{"formula": "1T-VS2", "sg": "P-3m1", "xc": "PBEsol+DMFT", "largest paramagnetic-state d-shell local moment at long times [μB]": 0.458, "largest unscreened (instantaneous) d-shell local moment [μB]": 1.837}
{"formula": "Zr6ON3", "sg": "R3, No. 146", "xc": "r2SCAN meta-GGA", "mean atomic volume [A^3/atom]": 14.5}
{"formula": "ZrGe2O6", "sg": "P-31m", "case": "(11-20) surface, 9.8 Å film", "xc": "r2SCAN meta-GGA", "ionisation energy [eV]": 7.85}
{"formula": "In5AsSb4", "sg": "I-4, No. 82", "case": "(100) facet, slab thickness = 15.2 Å", "xc": "HISS+SOC", "CBM depth below vacuum [eV]": 3.50}